{"compound": "cyclo[CH2CH2CH2CH2CH2]_ads → cyclo[CH2CH2CH2CH2CH]_ads + H_ads at the ruthenium (10-11) surface", "method": "rev-vdW-DF2", "remark": "this method missed its lab check", "activation barrier from the adsorbed reactant [eV]": 0.50, "energy of the transition state relative to the gas-phase reactant [eV]": -0.17}
{"compound": "BH3* → BH2* + H* on Mo(110) precovered with 10.7 O/nm²", "system": "1.12 nm² cell", "method": "RPBE//rev-vdW-DF2", "remark": "the layer has a lower arrangement that the search missed; the barrier may be far too high, as the path may not begin at the reactant's lowest pose; the layer rearranges into a higher form than its reference, and a lower one may exist; the barrier may be too low, as DFT didn't follow the whole path", "activation barrier from the adsorbed reactant [eV]": 0.98, "energy of the transition state less that on the clean surface, both relative to the gas [eV]": 1.60}